amorphous InGaZnO₄ surface model (OH coverage = 6.9 nm⁻²), band of the Al-O stretch of O bonded to Al, Ga and In (mixed with the In-O stretch of O bonded to Al, Ga and In; the lower in wavenumber of 2 such; one mode per cell) at the reacting site after the step O-H* + O-AlMe2* → (O)2AlMe* + CH4 (earlier: AlMe3 monomer binds at O-H and loses Me as CH4), simulation cell of 1.2 nm²; r2SCAN+rVV10 (remark: not checked against measurements; one small patch, and a learned potential made the glass; noisy force constants; the product may have lower forms); IR intensity per cell from the dynamic dipole normal to the surface 0.3 km/mol
clean Si(001)-(2×1) surface, band of the twist of BH2 bonded to C and Si (one mode per cell) at the reacting site after the step BH3(g) → BH2* + H* (at the two atoms of one dimer (bare Si and bare C)), simulation cell of 2.4 nm²; rev-vdW-DF2 (remark: not checked against measurements; the product may have lower forms); IR intensity per cell from the dynamic dipole normal to the surface 0.0 km/mol
(101)-oriented alpha-cristobalite SiO₂ with 4.9 Q3 Si-OH surface sites per nm², band of the torsion of OH bonded to Hf (the lower in wavenumber of 2 such; one mode per cell) at the reacting site before the step O-Hf(C5H5)(OH)2* + H2O → O-Hf(OH)3* + CpH (earlier: HfCp(NMe2)3 binds at O-H and loses NMe2 as HNMe2, then H2O replaces the grafted group's NMe2 with OH, releasing HNMe2 (twice)), simulation cell of 1.6 nm²; rev-vdW-DF2 (remark: not checked against measurements; less sure, as it couples to atoms that were held); IR intensity per cell from the dynamic dipole normal to the surface 38 km/mol
clean Ru(0001), band of the antisymmetric deformation of CH3 bonded to N (mixed with the umbrella of CH3 bonded to N; the higher in wavenumber of 2 such; 2 modes per cell) at the reacting site before the step SiMe3* → SiMe2* + Me* (earlier: SiMe3(NMe2) dissociates at its bond to NMe2), simulation cell of 1.0 nm²; PBEsol (remark: not checked against measurements); IR intensity per cell from the dynamic dipole normal to the surface 2.2 km/mol
(NH₂ + H)/AlN(101̄0) at full coverage (one NH₂ atop each surface Al, one H atop each surface N), band of the wag of NH2 bonded to Hf (mixed with the rock of NH2 bonded to Hf; one mode per cell) at the reacting site before the step N-H* + N-Hf(NH2)3* → (N)2Hf(NH2)2* + NH3 (earlier: HfCl4 binds at N-H and loses Cl as HCl, then NH3 replaces the grafted group's Cl with NH2, releasing HCl (three times)), simulation cell of 0.9 nm²; PBEsol (remark: not checked against measurements; another conformer than in r2SCAN+rVV10; less sure, as it couples to atoms that were held); IR intensity per cell from the dynamic dipole normal to the surface 6.0 km/mol
hydroxylated (1̄11) surface of monoclinic HfO₂ with 2.3 terminal OH/nm² and 2.3 bridging OH/nm², band of the bend of OH bonded to two Hf (the highest in wavenumber of 4 such; one mode per cell) at the reacting site after the step O-H* + Si(nPr)Cl3 → O-Si(nPr)Cl2* + HCl, simulation cell of 1.3 nm²; r2SCAN+rVV10 (remark: not checked against measurements; the product may have lower forms); IR intensity per cell from the dynamic dipole normal to the surface 3.0 km/mol
β-phase Si₃N₄ (0001) surface with areal densities of 6.0 NH₂/nm² and 6.0 NH/nm², band of the wag of NH2 bonded to Hf and Si (the 3rd highest in wavenumber of 3 such; one mode per cell) at the reacting site after the step N-H* + HfCl4 → N-HfCl3* + HCl, simulation cell of 1.5 nm²; r2SCAN+rVV10 (remark: not checked against measurements; the product may have lower forms; less sure, as it couples to atoms that were held); IR intensity per cell from the dynamic dipole normal to the surface 13 km/mol
hydroxylated hexagonal La₂O₃(0001) at a coverage of 10.0 OH per nm², band of the O-H stretch of hydrogen-bonded OH bonded to Hf and two La (one mode per cell) at the reacting site before the step O-HfCl3* + H2O → O-HfCl2(OH)* + HCl (earlier: HfCl4 binds at O-H and loses Cl as HCl), simulation cell of 1.2 nm²; r2SCAN+rVV10 (remark: not checked against measurements; one of several forms of this termination); IR intensity per cell from the dynamic dipole normal to the surface 0.0 km/mol
surface-hydroxylated α-Al₂O₃(0001) with bridge-bonded OH at an areal density of 15.3 nm⁻², band of the umbrella of CH3 bonded to Si (3 modes per cell) at the reacting site before the step O-SiMe3* + AlMe3 → O-AlMe2* + SiMe4 (earlier: SiMe3(NMe2) binds at O-H and loses NMe2 as HNMe2), simulation cell of 1.4 nm²; PBEsol (remark: not checked against measurements); IR intensity per cell from the dynamic dipole normal to the surface 34 km/mol
clean Mo(110), band of the wag of H bonded to B and Mo (2 modes per cell) at the reacting site after the step BH3 → BH2* + H*, simulation cell of 1.1 nm²; PBEsol (remark: not checked against measurements; the product may have lower forms); IR intensity per cell from the dynamic dipole normal to the surface 0.0 km/mol
clean GaAs(110), band of the Ga-Cl stretch of Cl bonded to Ga (one mode per cell) at the reacting site after the step MoO2Cl2 → MoO2Cl* + Cl*, simulation cell of 1.4 nm²; r2SCAN+rVV10 (remark: not checked against measurements; the product may have lower forms); IR intensity per cell from the dynamic dipole normal to the surface 6.5 km/mol